First-principles data

the gas-phase dissociation SnF3(NH2)⁺ → SnF3⁺ + NH2 by ωB97M-V//ωB97X-D3(BJ) (remark: not checked against measurements) -> dissociation energy at 0 K 2.76 eV
gas-phase dissociation ZrCl(OMe)⁺ → ZrCl⁺ + OCH3 by ωB97M-V//ωB97X-D3(BJ) (remark: not checked against measurements) -> dissociation energy at 0 K 5.29 eV
reaction MoH₄⁺(g, rearranged) → MoH₃(g) + H⁺(g) by ωB97M-V//ωB97X-D3(BJ) (remark: not checked against measurements) -> dissociation energy at 0 K 7.98 eV
gas-phase dissociation Ni(C2Me2)(CO)3⁺ → Ni(CO)3⁺ + MeC≡CMe, C2Me2: 2-butyne by ωB97M-V//ωB97X-D3(BJ) (remark: not checked against measurements; far from the other functionals; the double hybrid and the other functionals disagree) -> dissociation energy at 0 K 1.44 eV
the gas-phase dissociation RuMeF3⁻ → RuF3⁻ + CH3 by ωB97M-V//ωB97X-D3(BJ) (remark: not checked against measurements) -> dissociation energy at 0 K 2.21 eV
gas-phase dissociation CoCl2(py)⁻ → CoCl(py)⁻ + Cl, py: pyridine by ωB97M-V//ωB97X-D3(BJ) (remark: not checked against measurements; a ground state's spin is unsure; spin-contaminated) -> dissociation energy at 0 K 4.23 eV
reaction MoF₃Cl⁺(g) → MoF₂Cl⁺(g) + F(g) by ωB97M-V//ωB97X-D3(BJ) (remark: not checked against measurements) -> dissociation energy at 0 K 4.41 eV
the gas-phase dissociation IF2⁻ → IF + F⁻ by ωB97M-V//ωB97X-D3(BJ) (remark: not checked against measurements) -> dissociation energy at 0 K 2.74 eV
gas-phase dissociation nPrSH⁻ (in loosely held pieces) → CH3CH2CHSH⁻ + H, parent molecule: 1-propanethiol by ωB97M-V//ωB97X-D3(BJ) (remark: not checked against measurements; the ion is at best metastable) -> dissociation energy at 0 K 2.71 eV
gas-phase dissociation IrMe⁻ → Ir + CH3⁻ by ωB97M-V//ωB97X-D3(BJ) (remark: not checked against measurements) -> dissociation energy at 0 K 3.77 eV
dissociation of gaseous GeBrI⁺ into GeI and Br⁺ by ωB97M-V//ωB97X-D3(BJ) (remark: not checked against measurements) -> dissociation energy at 0 K 5.71 eV
S atom loss from the rearranged gas-phase S₃⁺ ion to give S₂⁺, parent molecule: trisulfur by ωB97M-V//ωB97X-D3(BJ) (remark: not checked against measurements) -> dissociation energy at 0 K 2.87 eV
gas-phase dissociation In(EtCp)Me2⁺ (rearranged) → In(EtCp)Me⁺ + CH3 by ωB97M-V//ωB97X-D3(BJ) (remark: not checked against measurements) -> dissociation energy at 0 K 1.07 eV
anion dissociation (AlCl₃⁻ → AlCl₂ + Cl⁻, gas phase) by ωB97M-V//ωB97X-D3(BJ) (remark: not checked against measurements) -> dissociation energy at 0 K 2.66 eV
the gas-phase dissociation Cr(CO)6⁺ → Cr(CO)5⁺ + CO by ωB97M-V//ωB97X-D3(BJ) (remark: not checked against measurements; far from the other functionals; the double hybrid and the other functionals disagree; may be wrong, to judge by measurements; a ground state's spin is unsure) -> dissociation energy at 0 K 1.34 eV
gas-phase dissociation Mn(EtCp)2⁺ → Mn(EtCp) + EtCp⁺ by ωB97M-V//ωB97X-D3(BJ) (remark: not checked against measurements; far from the other functionals; a ground state's spin is unsure) -> dissociation energy at 0 K 5.05 eV
anion dissociation (SbOF₂⁻ → SbOF + F⁻, gas phase) by ωB97M-V//ωB97X-D3(BJ) (remark: not checked against measurements) -> dissociation energy at 0 K 3.55 eV
anion dissociation (SO₂F₂⁻ → SOF₂ + O⁻, gas phase) by ωB97M-V//ωB97X-D3(BJ) (remark: not checked against measurements) -> dissociation energy at 0 K 3.86 eV
unimolecular decomposition ZnFCl⁻ → Cl + ZnF⁻ in vacuum by ωB97M-V//ωB97X-D3(BJ) (remark: not checked against measurements) -> dissociation energy at 0 K 3.43 eV
I atom loss from the rearranged gas-phase CHBrI₂⁺ ion to give CHBrI⁺ by ωB97M-V//ωB97X-D3(BJ) (remark: not checked against measurements) -> dissociation energy at 0 K 0.62 eV
the gas-phase dissociation Mo(PF3)⁻ → Mo⁻ + PF3 by ωB97M-V//ωB97X-D3(BJ) (remark: not checked against measurements; a ground state's spin is unsure; spin-contaminated) -> dissociation energy at 0 K 0.45 eV
gas-phase dissociation W(iPr)F5⁺ (in loosely held pieces) → WF5 + iPr⁺ by ωB97M-V//ωB97X-D3(BJ) (remark: not checked against measurements; DFT may falsely share the charge between the ion's pieces) -> dissociation energy at 0 K 0.45 eV
gas-phase dissociation Ru(allyl)Br(CO)⁺ → Ru(allyl)(CO)⁺ + Br by ωB97M-V//ωB97X-D3(BJ) (remark: not checked against measurements) -> dissociation energy at 0 K 2.13 eV
gas-phase dissociation GaCl2(StBu)⁻ → GaCl2 + StBu⁻ by ωB97M-V//ωB97X-D3(BJ) (remark: not checked against measurements) -> dissociation energy at 0 K 2.76 eV